Task: estimate the DFT-LDA result for an isolated sheet of tungsten(IV) selenide (WSe2) (in the unit cell of WS2).
Answer: electron effective mass 0.48 m_e

Q: What does DFT-LDA give for monoclinic ordered Sc0.5In0.25Ga0.125Al0.125N (Cm, no. 8) ([010] axis strained by +4.5%, remaining dimensions unchanged)?
A: The electron effective mass is 0.43 m_e.

Task: estimate the LAK result for monoclinic Pb2ZrSnO6 (Cm, no. 8) ((001)-plane biaxial strain: +2.4%, cell clamped out of plane).
Answer: electron effective mass 0.38 m_e

Task: estimate the r²SCAN result for Cs2NaYCl6 (Fm-3m).
Answer: electron effective mass 1.45 m_e

Task: estimate the GGA-PBE result for a sheet of ScGe2SbS5 (remark: doubtful: the k-points may have missed a band edge, or a crossing of bands).
Answer: electron effective mass 1.38 m_e

Experiment gives unstrained Bi2Te3 (tetradymite, R-3m) an electron mass of 0.58 m_e (density-of-states).
Q: What does DFT-LDA give for rhombohedral dibismuth tritelluride (Bi2Te3) (R-3m, no. 166) ((0001)-plane biaxial strain: -2.25%, cell clamped out of plane) (remark: doubtful: the gap is so narrow that the bands may be inverted)?
A: The electron effective mass is 0.07 m_e.

Q: What does GGA-PBEsol give for orthorhombic Ba3ZrTi2O9 (Pmm2, no. 25) (-0.8% strain applied along the [010] axis)?
A: The electron effective mass is 0.71 m_e.

Q: What does PW91 give for rhombohedral ZnTlGaO4 (R3m, no. 160) (remark: doubtful: the gap is so narrow that the bands may be inverted)?
A: The electron effective mass is 0.10 m_e.

Task: estimate the GGA-PBE result for tetragonal ordered PbZr0.5Ti0.5O3 (I4/m, no. 87) (remark: doubtful).
Answer: electron effective mass 0.82 m_e

Q: What does r²SCAN give for rhombohedral SrAl2TiO6 (R32, no. 155) (P = 1.5 GPa) (remark: doubtful)?
A: The electron effective mass is 1.59 m_e.

Task: estimate the DFT-LDA result for Cs3TaO8 (I-42m) (+3% biaxial strain in the (110) plane, other dimensions held).
Answer: electron effective mass 1.09 m_e

Task: estimate the GGA-PBEsol result for tetragonal Sn2InTaO6 (P4/mmm, no. 123).
Answer: electron effective mass 0.25 m_e

Q: What does GGA-PBEsol give for manganese metagermanate ilmenite (P = 20 GPa)?
A: The electron effective mass is 0.36 m_e.

Task: estimate the GGA-PBEsol result for trigonal Al2ScN3 (P3m1, no. 156) ([1-100] axis strained by +4.5%, remaining dimensions unchanged).
Answer: electron effective mass 0.84 m_e

Q: What does mBJ give for rhombohedral H2TiTeO6 (R-3, no. 148)?
A: The electron effective mass is 1.26 m_e.

Task: estimate the GGA-PBE result for trigonal ordered Mg0.5Zn0.5O (P3m1, no. 156) ((0001) biaxial strain, ε = +1.5%).
Answer: electron effective mass 0.26 m_e